RuPdAl2 in P4/mmm
functional: LAK
calculated band-gap energy: 0.00 eV

Lu2TeSeH2 in P-6m2
functional: HISS
calculated band-gap energy: 2.54 eV

SiC in I2_12_12_1, -1% biaxial strain in the (001) plane
functional: r²SCAN+D4
calculated band-gap energy: 0.00 eV
lab value: unstrained SiC (4H, P63mc): band gap 3.26 eV (below 5 K)

MgHgZnTe3 in P2
functional: HSE06
calculated band-gap energy: 0.82 eV

CsZn4P2As in P4/mmm
functional: HSE06
calculated band-gap energy: 0.87 eV

wurtzite-stannite Ag2ZnSiS4
functional: HSE06
calculated band-gap energy: 2.59 eV
lab value: Ag2ZnSiS4 (Pc): optical gap 3.28 eV

calcite LuBO3
functional: HSE06
calculated band-gap energy: 6.89 eV

TiSiTa2C4 in P2/m
functional: r²SCAN+D3(BJ)+SOC
calculated band-gap energy: 0.00 eV

Cs2PbBr4 in C2/m, +2% biaxial strain in the (010) plane, other dimensions held
functional: DD-RSH-CAM
calculated band-gap energy: 5.06 eV

InNbO4 in F-43m
functional: MS2
calculated band-gap energy: 4.77 eV

HfNbAsP in P6_3mc
functional: PBEsol
calculated band-gap energy: 0.00 eV

TiAgZnGa in Pmmm
functional: HSE12s
calculated band-gap energy: 0.00 eV

TiRh2 in Cmmm, +1% biaxial strain in the (001) plane, other dimensions held
functional: LDA (VWN)
calculated band-gap energy: 0.00 eV

CuAl5 in P-3m1, on the lattice of AgAl5
functional: r2SCAN
calculated band-gap energy: 0.00 eV

Na2LiSbS4 in P-42m
functional: r²SCAN+rVV10
calculated band-gap energy: 3.10 eV

3R-NbSe2 in R3m, -0.5% uniaxial strain along [11-20]
functional: rVV10
calculated band-gap energy: 0.00 eV
lab value: unstrained NbSe2 (P63/mmc): band gap 0 eV (a metal, no gap)